Computed values

formula & space group & system & theory & remark & result \\
\hline
substitutional tungsten on the indium site with additional hydrogen in the vicinity of the amorphous Al$_2$O$_3$/bixbyite In$_2$O$_3$(001) interface & - & located in bixbyite-type In$_2$O$_3$ at a distance of 3.7 Å from interface 1 & HISS & one site in one model; the passivant doesn't stay bonded at the defect; the same calculation in HSE06 missed its lab check & transition level above valence band of bixbyite In2O3 (+4/+3) 2.36 eV; transition level above valence band of bixbyite In2O3 (+3/+2) 3.24 eV \\
pristine (100) surface of TiN & - & reaction WF6 → WF5* + F* at a full inhibitor layer of acetylacetone (enol) (bound by Hacac → C5H7O2* + ½ H2; 3.4 per nm²), in-plane cell area 1.78 nm², pressure of the gas 10 Pa & transition-state theory on r2SCAN+rVV10 & not checked against measurements; a product has no bond to the surface, and might desorb; each molecule is taken to wait as the bound ion; its electronic state is in doubt; with estimated vibrations & log10 of the reverse rate constant in s⁻¹ (400 °C) 1.9 \\
freestanding (0001)-oriented α-Al$_2$O$_3$ (corundum structure, R$\bar{3}$c) film 5 cation layers thick & - & Miller indices referred to a 4.8 × 4.8 × 13.0 Å cell, clean surface & r2SCAN+rVV10 & not checked against measurements & effective coordination number in cation layer 1 (counted from the surface, mean of both faces) 4.3; effective coordination number in cation layer 2 (counted from the surface, mean of both faces) 5.9; effective coordination number in cation layer 3 (counted from the surface, mean of both faces) 5.7 \\
gas-phase dissociative ionization e⁻ + Ir(dmae)2 → Ir(dmae) + dmae⁺ (rearranged) + 2 e⁻ & - & dmae: 2-dimethylaminoethoxo & ωB97M-V//ωB97X-D3(BJ) & not checked against measurements & thermochemical threshold energy at 0 K 10.66 eV \\
beta-Si3N4 & P63/m & Pt on Si's site, net spin 1 μB at charge -1 and 0 μB at charge -2 & DD-r2SCAN & the spin is unsure; a lower electronic state was found; such barriers missed their lab check, and real ones can be far lower & Marcus capture barrier (electron capture at charge -1) 1.42 eV; Marcus capture barrier (hole capture at charge -2) 2.32 eV \\
splitting of surface-bound BHN(C(CH$_3$)(NCH$_3$))(CH$_3$) into surface-bound BN(C(CH$_3$)(NCH$_3$))(CH$_3$) and one hydrogen adatom on the (111) face of nickel & - & - & RPBE//rev-vdW-DF2 & - & activation barrier from the adsorbed reactant 0.07 eV \\
bare Ge(001)-(2×1) surface, biaxial strain −3.0% & - & reaction PH3(g) → PH2* + H* (dissociative adsorption) at the two atoms of one dimer (bare Ge and bare Ge), 2.41 nm² surface cell & transition-state theory on HSE06-D3(BJ)//r2SCAN+rVV10 & r2SCAN+rVV10 missed its lab check on barriers & log10 of the rate of crossing the barrier in s⁻¹ (from the gas at 1 Torr, per free site, 300 °C) 3.0; log10 of the rate of crossing the barrier in s⁻¹ (from the gas at 1 Torr, per free site, 400 °C) 2.9; log10 of the rate of crossing the barrier in s⁻¹ (from the gas at 1 Torr, per free site, 500 °C) 2.8; log10 of the rate constant of crossing the barrier in s⁻¹ (from the adsorbed state, 300 °C) 3.8; log10 of the rate constant of crossing the barrier in s⁻¹ (from the adsorbed state, 400 °C) 5.1; log10 of the rate constant of crossing the barrier in s⁻¹ (from the adsorbed state, 500 °C) 6.0 \\
layered hexagonal ZnO alloyed with Mg (33.3% of the cation sublattice), flat layers imposed & - & in-plane lattice fixed to that of wurtzite (0001) at -1% biaxial strain, one Zn$_{32}$Mg$_{16}$O$_{48}$ special quasirandom structure & r2SCAN+rVV10 & not checked against measurements & lattice constant a 3.206 Å; lattice constant c 4.649 Å \\
gaseous ZrCl3(NEt2) & - & name: trichloro(diethylamido)zirconium & ωB97M-V//ωB97X-D3(BJ) & - & Zr 4d share of the extra electron's orbital in the relaxed anion 74 %; Cl 3p share of the extra electron's orbital in the relaxed anion 10 %; Zr 5s share of the extra electron's orbital in the relaxed anion 8 %; share of the extra electron's orbital in the relaxed anion that lies outside the free atoms' occupied shells 5 %; root-mean-square radius of the extra electron's orbital in the relaxed anion 1.7 Å \\
hydrogen–cadmium neutral-atom pair in isolation & - & state: lowest found, energy reference: free atoms & scalar-relativistic r2SCAN & not checked against measurements & interaction energy (1.2 Å apart) 2.187 eV; interaction energy (1.3 Å apart) 0.775 eV; interaction energy (1.4 Å apart) -0.100 eV; interaction energy (1.5 Å apart) -0.614 eV \\
gas-phase reaction SiH3(dmae) → SiH3 + dmae & - & dmae: 2-dimethylaminoethoxo & ωB97M(2)//PBE0-D3(BJ) & not checked against measurements & bond dissociation enthalpy at 298 K 466.4 kJ/mol \\
I in place of one Si atom 5.1 Å below the Si-terminated C49-TiSi2(021) surface & - & axes a < c < b & BEEF-vdW on rescaled rev-vdW-DF2 geometries & the same calculation in rev-vdW-DF2 missed its lab check on pure metals; the real surface would probably be partly covered by its own adatoms & substitution energy (I taken from gaseous HI minus ½ H2, Si returned to solid Si) 3.44 eV \\
ion-pair production in the gas phase (e + ZrH$_3$ → ZrH$_2$⁺ + H⁻ + e) & - & - & CCSD(T)//ωB97X-D3(BJ) & not checked against measurements & thermochemical threshold energy at 0 K 9.40 eV \\
wurtzite CoO(0001) with 5.7 bridging OH per nm² (a model of cobalt's native oxide) & - & H2 adsorbed on a full inhibitor layer of aniline (bound by aniline + OH* → C6H6N* + H2O; 3.6 per nm²), 1.40 nm² cell, gas at 10 Pa & transition-state theory on r2SCAN+rVV10 & this method missed its lab check on layers' densities and losses; includes a rearrangement of the surface; the reference surface relaxed to a lower form & log10 of the equilibrium fractional coverage by the intact molecule, ignoring reactions (250 °C) -8.4 \\
low quartz (silica) & - & copper at an interstitial site next to a carbon atom occupying a silicon lattice site, lowest-energy configuration for each charge state & DD-r2SCAN & the supercell may bias an open shell's anisotropy; not checked against measurements & slope of the formation energy with tensile biaxial strain in the (001) plane (charge 0) -203 meV/%; slope of the formation energy with tensile strain under uniaxial stress along [100] (charge 0, minimum over orientations) -106 meV/%; slope of the formation energy with tensile strain under uniaxial stress along [100] (charge 0, maximum over orientations) -49 meV/% \\
a-Ga-Zn-O (cation ratio Ga:Zn = 1:5) & - & O atom (bonded to 4 Zn at 1.91 to 2.00 Å), pristine, quenched model 1 & HSE06 on r2SCAN geometries & such values missed their lab check; a learned potential made the glass & quadrupole coupling C_Q of ¹⁷O 1.42 MHz \\